Simulation summary

LiTaO₂ in P6₃/mmc, no. 194 / DFT (r2SCAN) / bulk modulus 176 GPa